Crystal & Symmetry & Functional & E$_{form}$ [eV per atom] \\
\hline
BiRuO5 & P1 & r2SCAN+rVV10 & -0.9 \\
orthorhombic LiHgCl$_{3}$ & No. 62 & r2SCAN+rVV10 & -1.3 \\
hexagonal ScRh$_{6}$Ge$_{4}$ & No. 187 & r2SCAN & -0.7 \\
Li2In2SiS6 & Cc & r2SCAN+rVV10 & -1.0 \\
Ba2BiScO6 & Fm-3m & r2SCANh & -2.7 \\
tetragonal Zr$_{4}$MoN$_{4}$ & No. 87 & r2SCAN & -1.6 \\
orthorhombic AgInSnS$_{4}$ & No. 74 & r2SCAN+rVV10 & -0.6 \\
CuIn3P2Te2 & P-4m2 & r2SCAN & -0.4 \\
Pd7InAs2 & I4/mmm & r2SCAN+rVV10 & -0.5 \\
orthorhombic PtGeS & No. 29 & r2SCAN+rVV10 & -0.7 \\
cubic Mg$_{2}$Ge$_{3}$O$_{8}$ & No. 212 & r2SCAN & -2.2 \\
hexagonal Y$_{2}$CTe & No. 194 & r2SCAN & -1.1 \\